Computed values

| formula | symmetry | method | calculated lowest direct bandgap [eV] |
|---|---|---|---|
| tetragonal Sc2Hf2O5Se2 | I4/mmm | MN15-L | 1.275 |
| monoclinic Ca2SnGeTe4 | P2/m | HSE | 1.588 |